DFT results

crystal, symmetry, case, functional, remark, result
diffusion of the interstitial H along the Σ5 (310)[001] symmetric tilt grain boundary in diamond-cubic Si, -, charge 0, GGA-PBEsol, not checked against measurements, "migration barrier (along [001]) 0.57 eV; migration barrier (along [1-30]) 0.57 eV; migration barrier in the easiest direction minus the bulk's 0.34 eV; migration barrier in the easiest direction minus the bulk's, plus the segregation energy -0.07 eV"
isolated neutral Co–Ta atom pair, -, "lowest electronic state found, relative to the separate atoms", scalar-relativistic CCSD(T), "not checked against measurements; lacks spin-orbit coupling, which matters here", interaction energy (1 Å apart) 124.2 eV; interaction energy (1.1 Å apart) 72.05 eV; interaction energy (1.2 Å apart) 41.21 eV; interaction energy (1.3 Å apart) 22.51 eV; interaction energy (1.4 Å apart) 11.53 eV; interaction energy (1.5 Å apart) 5.325 eV
pristine monoclinic HfO₂(1̄11) slab after swapping 3.1 O atoms per nm² for 2 Br atoms each, -, 1.31 nm² cell, r2SCAN+rVV10, -, highest occupied level of the slab (relative to vacuum) -6.96 eV; lowest unoccupied level of the slab (relative to vacuum) -3.71 eV
intermediate in the aqueous oxidation of the Si-Si bond of SiH3-SiH3 (a cluster model of silicon) by H2O2 with F⁻, -, "3 further explicit waters, etchant at 1 mol/L, its parts already together, multistep oxidation; at this point: adduct", B3LYP-D4/C-PCM, -, Si-Si distance (bond to the leaving group) 2.359 Å; Si-O distance (new bond) 2.009 Å; angle between the new bond and the bond to the leaving group 86 degrees
polar orthorhombic (Pca21) ZrO2, -, "clamped to the polar phase's (111) plane at +2% biaxial strain, in its own lowest orientation", r2SCAN+rVV10, -, volume per cation site 34.68 Å³; mean in-plane stress (positive if tensile) 6.2 GPa
pristine W(110), -, "reaction WCl5 → WCl4* + Cl* at a full inhibitor layer of acetic acid (bound by AcOH → C2H3O2* + ½ H2; 7.4 per nm²), less one molecule per cell,, 1.48 nm² cell, gas at 10 Pa", transition-state theory on rev-vdW-DF2//r2SCAN+rVV10, "not checked against measurements; each molecule is taken to wait as the bound ion; the adsorbed precursor is ionized, so this holds only at about one per cell; the inhibitors move aside, over an unknown barrier; the product can fall back, so it assumes a further step that takes 1 s; with estimated vibrations", "log10 of the net rate per site in s⁻¹, ignoring competing reactions (250 °C) -13.0; log10 of the net rate per site in s⁻¹, ignoring competing reactions (400 °C) -13.2; log10 of the net rate per site in s⁻¹, ignoring competing reactions (550 °C) -13.3"
reduced-density amorphous InGaZnO₄ (ρ = 4.75 g cm⁻³), -, "Ga atom (neighbours O at 1.84, 1.85 and 1.86 Å; H at 1.59 Å; nearest metal Zn at 2.88 Å; 1.59 Å from the defect) at an O vacancy holding one H (charge -1; as H on metal; the missing O was bonded to 1 In and 2 Ga; nearest metals Ga at 1.6 Å, Ga at 1.8 Å, In at 2.3 Å, Zn at 3.2 Å and Zn at 3.2 Å)", r2SCAN ΔSCF, "not checked against measurements; a learned potential made the glass; metals trap two of the electrons, and in HSE06 such forms are almost never as stable as charge +1; without the cell's charged background, about 0.2 eV higher per unit of positive charge", core-level Ga 2p binding-energy shift (relative to its element's mean in the defect-free film) -0.29 eV
gas-phase reaction GaH3 → GaH2 + H, -, -, a collision-limit estimate on PBE0-D3(BJ), not checked against measurements, log10 of an upper bound on the high-pressure rate constant in s⁻¹ (200 °C) -18.8; log10 of an upper bound on the high-pressure rate constant in s⁻¹ (300 °C) -12.5; log10 of an upper bound on the high-pressure rate constant in s⁻¹ (400 °C) -8.1
"hydroxylated rutile SnO2(110), with 4.7 terminal OH and 4.7 bridging OH per nm²", -, "reaction O-GaMe2* + H2O → O-GaMe(OH)* + CH4 (co-reactant's ligand exchange; following O-H* + GaMe3 → O-GaMe2* + CH4; the grafted Ga is bonded to one O and one OH of the surface), 1.29 nm² cell", transition-state theory on HSE06-D3(BJ)//r2SCAN+rVV10, r2SCAN+rVV10 missed its lab check on barriers; sensitive to the slab's thickness, "log10 of the rate of crossing the barrier in s⁻¹ (from the gas at 1 Torr, per free site, 100 °C) -4.5; log10 of the rate of crossing the barrier in s⁻¹ (from the gas at 1 Torr, per free site, 200 °C) -3.0; log10 of the rate of crossing the barrier in s⁻¹ (from the gas at 1 Torr, per free site, 300 °C) -1.9; log10 of the rate of crossing the barrier in s⁻¹ (from the gas at 1 Torr, per free site, 400 °C) -1.2; log10 of the rate constant of crossing the barrier in s⁻¹ (from the adsorbed state, 100 °C) -3.7; log10 of the rate constant of crossing the barrier in s⁻¹ (from the adsorbed state, 200 °C) 0.0"
cristobalite-like GeSe2, I-42d, Sn on Se's site, HSE, the host's gap may be too narrow, transition level above valence band (+2/0) 0.67 eV; transition level below conduction band (+2/0) 1.80 eV; transition level above valence band (0/-2) 1.85 eV; transition level below conduction band (0/-2) 0.62 eV
reaction NiCp(NO)* + H* → Ni(NO)* + CpH* on Ni/Si-terminated NiSi(111), -, -, rev-vdW-DF2, this method puts whole depositions too far uphill, reaction energy (each species adsorbed separately) -0.19 eV
gaseous FCN, -, name: cyanogen fluoride, binary-encounter-Bethe (BEB) theory on Hartree-Fock orbitals with an ωB97M-V threshold, not checked against measurements, total electron-impact ionization cross section at 15 eV 0.169 Å²; total electron-impact ionization cross section at 20 eV 0.798 Å²; total electron-impact ionization cross section at 30 eV 1.95 Å²; total electron-impact ionization cross section at 50 eV 3.22 Å²; total electron-impact ionization cross section at 70 eV 3.71 Å²; total electron-impact ionization cross section at 100 eV 3.87 Å²
pre-reactive complex for the oxidative addition reaction PtCl₂(CO) + HCl → PtHCl₃(CO) in the gas phase, -, singlet, PW6B95-D3(BJ)//ωB97X-D3(BJ), not checked against measurements, enthalpy at 298 K relative to the separated reactants -80.6 kJ/mol
Ca-deficient perovskite CaTiO₃ with 1 Ca-site vacancy and 1 Ca-site Ti per 8 f.u., -, "lowest arrangement found, stress-free, space group Pmm2, pseudocubic axes a ≤ b ≤ c", DFT-LDA, not checked against measurements; includes local shifts around the defects, mean polar displacement of Ti along a 0.000 Å; mean polar displacement of Ti along b 0.000 Å; mean polar displacement of Ti along c 0.222 Å
wurtzite AlN with Mg on 16.7% of the cation sites and Sn on 16.7% of the cation sites, -, "stress-free, one quasi-random Al32Mg8Sn8N48 cell", r2SCAN+rVV10, -, mean Bader charge of Al 2.49 e; mean Bader charge of Mg 1.69 e; mean Bader charge of Sn 2.02 e; mean Bader charge of N -2.28 e
antipolar orthorhombic (Pbca) HfO2 with B on 12.5% of the cation sites and compensating vacancies on 3.12% of the O sites, -, "stress-free, one quasi-random Hf28B4O62 cell", r2SCAN+rVV10, not checked against measurements, shortest edge of the pseudocubic cell 5.003 Å; middle edge of the pseudocubic cell 5.063 Å; longest edge of the pseudocubic cell 5.186 Å